We ran HSE06 on r²SCAN geometries on an isolated Cu atom dissolved in low-density a-SiO2 (q = -1, midgap Fermi level, mean over the most stable site in each supercell) (remark: not checked against measurements; the glass is a bond-switching model) and found that its E_sol (ref. free Cu atom) is 1.59 eV.